We ran r2SCAN on a stannite Cu2GeHgS4(110) slab (outermost layer a half layer of Cu, subsurface S) and found that its azimuthally averaged tensile surface stress is -0.1 N/m.
We ran r2SCAN on a Pr3Tl5(110) slab (Cmcm, No. 63) (outermost layer Tl, subsurface Tl and 2 Pr) and found that its azimuthally averaged tensile surface stress is 0.4 N/m.
When an In3Ru(100) slab (P4_2/mnm, No. 136) (outermost layer a half layer of In, subsurface RuIn2) is calculated with r2SCAN, the azimuthally averaged tensile surface stress is 0.9 N/m.
When the (100) surface of Ru2FeSn (Fm-3m) (ending in half a plane of Ru over FeSn) is calculated with r2SCAN, the azimuthally averaged tensile surface stress is 1.1 N/m.
When a half-Heusler PtSnZr(110) slab (outermost layer PtSnZr, subsurface PtSnZr) is calculated with r2SCAN, the azimuthally averaged tensile surface stress is 1.6 N/m.
We ran r2SCAN on a CaCo2Ga3(110) slab (Cmcm, No. 63) (outermost layer Ga, subsurface Ca) and found that its azimuthally averaged tensile surface stress is 0.3 N/m.
When a B19 PtTi(100) slab (Pmma, No. 51) (outermost layer PtTi, subsurface PtTi) is calculated with r2SCAN, the azimuthally averaged tensile surface stress is 2.1 N/m.
When the (110) surface of NbNi4Rh (F-43m) (ending in half a plane of Ni over NbNi2Rh) is calculated with r2SCAN, the azimuthally averaged tensile surface stress is 1.8 N/m.
When the (001) surface of ZrNi2Si2 (I4/mmm) (ending in half a plane of Zr over Si) is calculated with r2SCAN, the azimuthally averaged tensile surface stress is 1.4 N/m.
We ran r2SCAN on the (100) surface of Sc3Si (P42/n) (ending in Sc over Si) and found that its azimuthally averaged tensile surface stress is 1.0 N/m.
We ran r2SCAN on a Fe7W6(10-11) slab (R-3m, No. 166) (outermost layer a half layer of Fe, subsurface 2 Fe) and found that its azimuthally averaged tensile surface stress is 2.1 N/m.
We ran r2SCAN on the (021) surface of Bi2Al4O9 (Pbam) (ending in O over AlO) and found that its azimuthally averaged tensile surface stress is 0.0 N/m.